DFT results

- B1 rubidium fluoride: HSE06+D3(BJ) computed widest gap near the Fermi level 7.431 eV, computed gap between filled and empty levels 7.431 eV [measured: band gap 10.5 eV (rocksalt, 80 K, direct, Γ15(3/2)-Γ1 interband threshold, optical absorption)]
- ordered W0.5Mo0.5STe (space group Cm, monoclinic), nanosheet, thickness of 2 layers: SCAN electron affinity 3.9 eV
- BiCdO2Br (space group P2_1/m, monoclinic), (010) facet, 8.4 Å slab: r2SCAN+D4 electron affinity 3.2 eV
- cubic cobalt zirconium hexafluoride, Ta_Zr, 1/4 substitution: optB88-vdW density of states within about 0.4 eV of the Fermi level 0.480 states/eV per atom, spin polarisation near the Fermi level -99.99 %, net spin moment of the cell 11 μB, largest spin moment on one atom 2.595 μB
- ordered In0.2Ga0.8Sb (space group Cm, monoclinic), V_Sb^{0} (site 1 of 5), relative to the pure elements, supercell of 30 atoms: PBEsol (remark: doubtful) formation energy 2.6 eV
- Li2AgNaSe2 (space group P-4m2, tetragonal): revTPSS energy of mixing from NaLiSe and AgLiSe in the F-43m structure 8.797 meV/atom
- IrTiSi2 (space group Pmn2_1, orthorhombic): PET-OMat-S (machine-learned potential) (remark: without LO-TO splitting) highest zone-center phonon frequency 386 cm⁻¹
- TaSe2 (tantalum(IV) selenide) (space group P6_3/mmc, hexagonal), nanosheet, thickness of 4 layers: optB88-vdW cleavage energy 0.4 J/m²
- silver subfluoride (Ag2F) (space group P-3m1, trigonal): PET-MAD-S 1.6 (machine-learned potential) formation energy -0.9 eV per atom [measured: formation enthalpy -211 kJ/mol, or -0.729 eV/atom (298.15 K)]
- TaTiCN (space group R3m, rhombohedral), S_N, 1/7 substitution: PBEsol lattice constant a 3.100 Å, lattice constant c 15.29 Å, mean distance from the doped site to its 6 nearest neighbours 2.380 Å, change in volume per atom 3.636 %
- 2H-WTe2 (space group P63/mmc): rVV10 mean electron effective mass 0.46 electron masses
- MoSSe (space group Pnma, orthorhombic), V_S^{0}, relative to the pure elements, supercell of 24 atoms: r2SCAN+D3(BJ) formation energy 3.6 eV